First-principles data

When TiNi2O4 (Fd-3m) is calculated with r2SCAN+U, the E_above_hull is 3 meV/atom and the density ρ is 5.23 g/cm³. We ran r2SCAN meta-GGA on Pd3MgO6 (Cmmm) and found that its static dielectric constant is 17.0. We ran r2SCAN with spin–orbit coupling on free holes in TlBS2 (R-3m) and found that its (S²σ/τ)_max at T = 300 K is 18 ×10¹⁰ W/(m K² s), its (S²σ/τ)_max at T = 600 K is 23 ×10¹⁰ W/(m K² s) and its (S²σ/τ)_max at T = 900 K is 26 ×10¹⁰ W/(m K² s). We ran r2SCAN+rVV10 on SnP2Se6 (R3) (T/K = 600) and found that its a-axis lattice thermal conductivity of a single 100 nm grain is 1.1 W m-1 K-1, its b-axis κph within one 100 nm crystallite is 1.1 W m-1 K-1 and its intragrain lattice thermal conductivity along c for a grain size of 100 nm is 0.33 W m-1 K-1.